Calculated properties

the elementary step Rh(CH2CHCH2)3* + O* → Rh(CH2CHCH2)2* + CH2CH(CH2)O* on Rh(100) was studied in rev-vdW-DF2 (remark: this method missed its lab check; a bond is so stretched that an adsorbate may be little more than its pieces; the barrier may be far too high, as the path may not begin at the reactant's lowest pose; the path may not begin at the reactant's pose; DFT didn't follow the whole path), where its reaction barrier referenced to the separately adsorbed reactants equals 1.12 eV.
the surface reaction Al(CH3)3(ads) + NiCl2(ads) → Al(CH3)3Cl(ads) + NiCl(ads) on Al-terminated NiAl(100) was studied in rev-vdW-DF2 (remark: this method missed its lab check; only an estimate, as no saddle converged; further bonds break past the saddle), where its reaction barrier referenced to the separately adsorbed reactants equals 0.21 eV.
the reaction MoBr4* + H* → MoBr3* + HBr* on Mo/N-terminated β-Mo2N(001) was studied in r²SCAN+rVV10//rev-vdW-DF2 (remark: the same calculation in rev-vdW-DF2 missed its lab check; may include the slab's own magnetism; the program warned about an electronic state; close to its periodic image, so may depend on the cell's size; a much lower path may exist; the path's real top is probably higher; probably too high; only an estimate, as no saddle converged; a reactant or product has no intact minimum), where its reaction barrier referenced to the separately adsorbed reactants equals 3.09 eV.
the reaction NH3* + F* → NH2* + HF* on Pt(111) was studied in r²SCAN+rVV10//rev-vdW-DF2 (remark: the same calculation in rev-vdW-DF2 missed its lab check; a lower minimum lies just before the saddle), where its reaction barrier referenced to the separately adsorbed reactants equals 0.65 eV.
Within rev-vdW-DF2, the reaction CH2CHCO* + O* → CHCHCO* + OH* on Ni(111) (remark: this method missed its lab check) is found to have a reaction barrier referenced to the separately adsorbed reactants of 1.20 eV.
the reaction MoI4* + Si* → MoI3* + SiI* on Si-terminated tetragonal MoSi2(112) precovered with 16.9 Si per nm² (1.24 nm² of surface per periodic cell) was studied in r²SCAN+rVV10//rev-vdW-DF2 (remark: the same calculation in rev-vdW-DF2 missed its lab check on clean surfaces' barriers; the surface itself rearranges; the layer rearranges into a lower form than its reference; the layer has a lower arrangement that the search missed; the barrier may be too high, as the path starts above the reactants' lowest state), where its reaction barrier referenced to the separately adsorbed reactants equals 1.55 eV.
Within RPBE//rev-vdW-DF2, Si3H8* + Br* -> SiH3SiH2SiH2* + HBr* on Si/Ti-terminated C54 TiSi2 (131) (lattice parameters a < b < c) (remark: the saddle has no imaginary mode on a rigid slab; close to its periodic image, so may depend on the cell's size) is found to have a reaction barrier referenced to the separately adsorbed reactants of 2.10 eV.
Within optB88-vdW//rev-vdW-DF2, the reaction of adsorbed N,N'-diisopropylacetamidinate with adsorbed H2O2 to give adsorbed N,N'-diisopropylacetamidine and adsorbed OOH on Co(0001) (HiPr-amd: N,N'-diisopropylacetamidine, iPr-amd: N,N'-diisopropylacetamidinate) (remark: the same calculation in rev-vdW-DF2 missed its lab check; the path may rise further; only an estimate, as no saddle converged; a reactant or product has no intact minimum; further bonds break past the saddle) is found to have a reaction barrier referenced to the separately adsorbed reactants of 0.30 eV.
Within RPBE//rev-vdW-DF2, the reaction WH2Cp2* + H* → WH2(Cp)* + CpH* on W(110) (remark: an adsorbate's ring lies on the surface, and has nearly left its metal; the saddle is only one stage's, and another may be higher; the barrier may be far too high, as the path may not begin at the reactant's lowest pose; DFT didn't follow the whole path) is found to have a reaction barrier referenced to the separately adsorbed reactants of 1.19 eV.
the elementary step acac* + H2O2* -> Hacac* + OOH* on the Cu(111) surface (Hacac: acetylacetone (enol), acac: acetylacetonate) was studied in r²SCAN+rVV10//rev-vdW-DF2 (remark: the same calculation in rev-vdW-DF2 missed its lab check; a lower minimum lies just before the saddle; the top lies below the separated reactants or products), where its reaction barrier referenced to the separately adsorbed reactants equals -0.12 eV.
Within r²SCAN+rVV10//rev-vdW-DF2, the reaction Ir(EtCp)(cod)* + H* → Ir(cod)* + EtCpH* on Ir(211) precovered with 5.5 H per nm² (1.82 nm² cell, EtCpH: 1-ethylcyclopentadiene, cod: 1,5-cyclooctadiene) (remark: the same calculation in rev-vdW-DF2 missed its lab check on clean surfaces' barriers; an adsorbate's ring lies on the surface, and has nearly left its metal; the barrier may be far too high, as the path may not begin at the reactant's lowest pose; the barrier may be too low, as DFT didn't follow the whole path; only an estimate, as no saddle converged) is found to have a reaction barrier referenced to the separately adsorbed reactants of 2.98 eV.
the reaction TiCpCl3* + Si* → TiCpCl2* + SiCl* on Si-terminated TiSi(210) (axes b < c < a) was studied in optB88-vdW//rev-vdW-DF2 (remark: the same calculation in rev-vdW-DF2 missed its lab check; the saddle is only one stage's, and another may be higher; DFT didn't follow the whole path), where its reaction barrier referenced to the separately adsorbed reactants equals 0.63 eV.
Within r²SCAN+rVV10//rev-vdW-DF2, the reaction Ru(hfac)2(CO)2* + O* → Ru(hfac)2(CO)* + CO2* on Ru(0001) (hfac: hexafluoroacetylacetonate) (remark: the same calculation in rev-vdW-DF2 missed its lab check; a lower path, on which other bonds change too, may exist) is found to have a reaction barrier referenced to the separately adsorbed reactants of 2.24 eV.